Computed values

Q: What does hybrid DFT (HSE06) give for Ge1 O4 Sn1 in I4_1md, No. 109 (remark: or more)?
A: The least vertical distance from the electrons' band to the next, near its edge, in HSE06 is 3 eV.

Task: estimate the hybrid DFT (HSE06) result for Be1 Cd2 O3 in Cmc2_1, No. 36 (remark: or more).
Answer: least vertical distance from the electrons' band to the next, near its edge, in HSE06 3 eV